First-principles data

r2SCAN predicts that BaSr3Pd2O4F4 (P4mm) has a Ba 5p orbital occupancy per atom of 5.9, an occupied Ba 5p band center relative to the Fermi level of -11.65 eV, a Pd 4d orbital occupancy per atom of 8.6, an occupied Pd 4d band center relative to the Fermi level of -2.56 eV, an O 2p orbital occupancy per atom of 5.1 and an occupied O 2p band center relative to the Fermi level of -2.95 eV.
r2SCAN+rVV10 gives Sr3Pd4Bi2 (C2/m) a Pd 4d orbital occupancy per atom of 9.6, an occupied Pd 4d band center relative to the Fermi level of -2.74 eV, a Bi 6s orbital occupancy per atom of 1.8, an occupied Bi 6s band center relative to the Fermi level of -11.27 eV, a Bi 6p orbital occupancy per atom of 4.0 and an occupied Bi 6p band center relative to the Fermi level of -2.84 eV.
r2SCAN+rVV10 predicts that TlPdNpTe3 (P21/m) has a Np 5f orbital occupancy per atom of 4.1, an occupied Np 5f band center relative to the Fermi level of -1.01 eV, a Te 5s orbital occupancy per atom of 1.7, an occupied Te 5s band center relative to the Fermi level of -10.97 eV, a Te 5p orbital occupancy per atom of 4.2 and an occupied Te 5p band center relative to the Fermi level of -2.48 eV.
r2SCAN predicts that Hf3NbB4 (Amm2) has a Hf 5d orbital occupancy per atom of 2.9, an occupied Hf 5d band center relative to the Fermi level of -2.43 eV, a Nb 4d orbital occupancy per atom of 4.1, an occupied Nb 4d band center relative to the Fermi level of -2.36 eV, a B 2p orbital occupancy per atom of 2.5 and an occupied B 2p band center relative to the Fermi level of -3.54 eV.
r2SCAN+rVV10 gives Rb2Cu2SeS (Amm2) a S 3p orbital occupancy per atom of 5.1 and an occupied S 3p band centre relative to the VBM of -2.78 eV.
r2SCAN+rVV10 predicts that Tl4SF2 (Cmcm) has a F 2p orbital occupancy per atom of 5.6 and an occupied F 2p band centre relative to the VBM of -4.47 eV.
r2SCAN predicts that CrAl5 (R-3c) has a Cr 3d orbital occupancy per atom of 5.4, an occupied Cr 3d band center relative to the Fermi level of -1.76 eV, an Al 3p orbital occupancy per atom of 2.1 and an occupied Al 3p band center relative to the Fermi level of -4.47 eV.
r2SCAN predicts that Ti2RhGe2 (C2/m) has a Ti 3d orbital occupancy per atom of 2.9, an occupied Ti 3d band center relative to the Fermi level of -1.83 eV, a Rh 4d orbital occupancy per atom of 8.4, an occupied Rh 4d band center relative to the Fermi level of -3.28 eV, a Ge 4s orbital occupancy per atom of 1.3 and an occupied Ge 4s band center relative to the Fermi level of -9.56 eV.
r2SCAN gives ScCu2Zn2Ga2 (C2/m) a Ga 4s orbital occupancy per atom of 1.4, an occupied Ga 4s band center relative to the Fermi level of -6.85 eV, a Ga 4p orbital occupancy per atom of 3.0 and an occupied Ga 4p band center relative to the Fermi level of -3.11 eV.
r2SCAN predicts that Rb2AgYF6 (P21/c) has a F 2p orbital occupancy per atom of 5.7 and an occupied F 2p band centre relative to the VBM of -3.56 eV.
r2SCAN gives CaLaSn (I4/mmm) a Sn 5p orbital occupancy per atom of 3.6 and an occupied Sn 5p band center relative to the Fermi level of -1.45 eV.
r2SCAN gives CrP4 (C2/c) a Cr 3d orbital occupancy per atom of 5.3, an occupied Cr 3d band centre relative to the VBM of -2.45 eV, a P 3p orbital occupancy per atom of 3.4 and an occupied P 3p band centre relative to the VBM of -5.18 eV.
r2SCAN gives V3B2 (P4/mbm) a V 3d orbital occupancy per atom of 3.9, an occupied V 3d band center relative to the Fermi level of -1.99 eV, a B 2p orbital occupancy per atom of 2.7 and an occupied B 2p band center relative to the Fermi level of -3.61 eV.
r2SCAN predicts that La2RhSi (Amm2) has a Si 3p orbital occupancy per atom of 2.9 and an occupied Si 3p band center relative to the Fermi level of -2.25 eV.
r2SCAN gives Zn2(OH)3Cl (Pnma) a Zn 3d orbital occupancy per atom of 10, an occupied Zn 3d band centre relative to the VBM of -4.36 eV, an O 2p orbital occupancy per atom of 5.2, an occupied O 2p band centre relative to the VBM of -3.54 eV, a H 1s orbital occupancy per atom of 0.3 and an occupied H 1s band centre relative to the VBM of -6.13 eV.
r2SCAN predicts that Zn4B2O7 (C2) has a Zn 3d orbital occupancy per atom of 9.9, an occupied Zn 3d band centre relative to the VBM of -4.64 eV, a B 2p orbital occupancy per atom of 1.0, an occupied B 2p band centre relative to the VBM of -5.18 eV, an O 2p orbital occupancy per atom of 5.2 and an occupied O 2p band centre relative to the VBM of -3.56 eV.
r2SCAN predicts that Cs4Zn2PbSn (Amm2) has a Pb 6p orbital occupancy per atom of 4.0, an occupied Pb 6p band centre relative to the VBM of -1.03 eV, a Sn 5s orbital occupancy per atom of 1.7, an occupied Sn 5s band centre relative to the VBM of -6.45 eV, a Sn 5p orbital occupancy per atom of 4.0 and an occupied Sn 5p band centre relative to the VBM of -1.09 eV.
r2SCAN gives SrPtP2O7 (Imma) a Pt 5d orbital occupancy per atom of 8.4, an occupied Pt 5d band centre relative to the VBM of -3.34 eV, a P 3p orbital occupancy per atom of 1.0, an occupied P 3p band centre relative to the VBM of -8.19 eV, an O 2p orbital occupancy per atom of 4.9 and an occupied O 2p band centre relative to the VBM of -6.06 eV.
r2SCAN gives Y3ScIn4 (P4/mmm) an In 5p orbital occupancy per atom of 2.3 and an occupied In 5p band center relative to the Fermi level of -2.42 eV.
r2SCAN predicts that Sc2Ru2Al (Immm) has a Sc 3d orbital occupancy per atom of 1.7, an occupied Sc 3d band center relative to the Fermi level of -2.04 eV, a Ru 4d orbital occupancy per atom of 7.6, an occupied Ru 4d band center relative to the Fermi level of -2.15 eV, an Al 3p orbital occupancy per atom of 2.2 and an occupied Al 3p band center relative to the Fermi level of -2.95 eV.
r2SCAN predicts that RhPd2Ag (R-3m) has a Rh 4d orbital occupancy per atom of 8.1, an occupied Rh 4d band center relative to the Fermi level of -2.53 eV, a Pd 4d orbital occupancy per atom of 9.3, an occupied Pd 4d band center relative to the Fermi level of -2.61 eV, an Ag 4d orbital occupancy per atom of 9.8 and an occupied Ag 4d band center relative to the Fermi level of -4.54 eV.
r2SCAN gives TiSb2 (Pnma) a Ti 3d orbital occupancy per atom of 3.0, an occupied Ti 3d band center relative to the Fermi level of -1.90 eV, a Sb 5s orbital occupancy per atom of 1.7, an occupied Sb 5s band center relative to the Fermi level of -9.74 eV, a Sb 5p orbital occupancy per atom of 3.4 and an occupied Sb 5p band center relative to the Fermi level of -3.60 eV.
r2SCAN+rVV10 predicts that CuTaTe3 (Pnma) has a Cu 3d orbital occupancy per atom of 9.7, an occupied Cu 3d band center relative to the Fermi level of -3.21 eV, a Ta 5d orbital occupancy per atom of 4.0, an occupied Ta 5d band center relative to the Fermi level of -2.97 eV, a Te 5s orbital occupancy per atom of 1.8 and an occupied Te 5s band center relative to the Fermi level of -11.63 eV.
r2SCAN gives RhZn2Ge2 (C2/m) a Ge 4p orbital occupancy per atom of 3.0 and an occupied Ge 4p band center relative to the Fermi level of -4.05 eV.